Calculations on tetragonal CsNa₂SbSe₄ (I4̄2m) with HSE06 yield a calculated largest energy gap near the Fermi level of 2.642 eV and a calculated HOMO-LUMO energy gap ΔEHL of 2.642 eV.
With HSE06, we obtain for a neutral Ar interstitial in RbHgBiBr6 (P312) (27-atom cell) a calculated largest energy gap near the Fermi level of 3.412 eV and a calculated HOMO-LUMO energy gap ΔEHL of 3.412 eV.
Calculations on K2Li4LuScSb4 (C2/m) with LDA (remark: doubtful: it includes the strain energy of another functional's geometry) yield a ΔEf of -0.7 eV per atom.
With PBEsol, we obtain for a (101̄0)-oriented rhombohedral Rb₂AuCl surface (R3̄m) (6.8 Å thick layer) a specific surface energy of 0.3 J m-2.
With HSE06, we obtain for Os replacing Ru in C54 RuAl₂ (1 out of 8) (remark: doubtful: it includes the strain energy of another functional's geometry) an energy of substitution of 0.5 eV.
With rVV10, we obtain for Li replacing Cu in monoclinic CuAuF₅ (C2/c) (1 out of 4) (remark: doubtful) an energy of substitution of -1.9 eV.
With PBEsol, we obtain for a (101̄0)-oriented hexagonal Sc₂Fe₃Al surface (P6₃/mmc) (12.9 Å thick layer) a near-Fermi-level density of states (DOS, window half-width ≈ 0.2 eV) of 0.960 states/eV per atom, a spin polarization near EF of -17.25 % and a maximum spin magnetic moment on a single atom of 2.206 μB.
Calculations on Bi replacing Sn in tetragonal Pd₂CuSn (P4/mmm) (1 out of 8) with r2SCAN+SOC (remark: doubtful: it includes the strain energy of another functional's geometry) yield an energy of substitution of 1.4 eV.
With r2SCAN+rVV10, we obtain for I replacing Te (5-fold site) in orthorhombic Na₂PtTe₂ (Cmc2₁) (1 out of 12) (remark: doubtful: it includes the strain energy of another functional's geometry) an energy of substitution of 0.5 eV.
With SevenNet-0 (machine-learned potential), we obtain for hexagonal Sc₃Pd₂AlGa₃ (P6̄) a compression modulus of 84 GPa.
With r2SCAN+SOC, we obtain for a neutral Zn vacancy defect (site 3 of 6) in triclinic Zn₆S₅Se (P1) (36-atom simulation cell, with respect to the elemental phases) (remark: doubtful: it includes the strain energy of another functional's geometry) a formation energy of 4.6 eV.
With r²SCAN, we obtain for Ti substituting for Al in CuZn2AlS4 (I-42m) (1 in 5) a lattice constant a of 5.333 Å, a c of 10.73 Å, an avg. dopant–NN distance (4 neighbors) of 2.359 Å and an atomic volume change ΔΩ/Ω0 of 0.664 %.
With HSE06, we obtain for orthorhombic ZrCoSi (Cmcm) a near-Fermi-level density of states (DOS, window half-width ≈ 0.4 eV) of 0.361 states/eV per atom.
With AM05, we obtain for tetragonal Mn₃CoAl₄ (P4/mmm) a near-Fermi-level density of states (DOS, window half-width ≈ 0.4 eV) of 0.560 states/eV per atom, a spin polarization near EF of -32.75 % and a maximum spin magnetic moment on a single atom of 2.431 μB.
Calculations on a (110)-oriented tetragonal GaNbO₄ surface (I4₁md) (9.3 Å thick layer) with vdW-DF3-opt2 yield an electron affinity (EA) of 5.5 eV.
With r²SCAN, we obtain for Cl replacing S (next to 1 Li) in monoclinic Li₂ThTl₂S₄ (C2/m) (1 out of 16) a calculated largest energy gap near the Fermi level of 2.260 eV and a calculated HOMO-LUMO energy gap ΔEHL of 0.000 eV.